compound	symmetry	system	theory	defect formation energy [eV]
Al$_6$MoTi	#12	Mo$_{Al}^{0}$ defect (next to 8 Al, 2 Mo and 2 Ti), 24-atom cell, from the pure elements	PET-MAD-S 1.6 (machine-learned potential)	1.40
HfZrSi2O8	I-4m2	neutral Si vacancy (site 1 of 2), 36-atom cell, from the pure elements	PBEsol	15.32
Hf$_4$IrSi$_8$Ti$_3$	#6	Hf$_{Ti}^{0}$ defect (site 1 of 3), 32-atom cell, from the pure elements	PET-OMat-S (machine-learned potential)	-0.04
ordered ScIn$_{0.5}$Al$_{0.5}$O$_3$	#146	Va$_{O}^{0}$ defect (site 1 of 2), 40-atom cell, from the pure elements	r²SCAN+D3(BJ)-ATM	6.16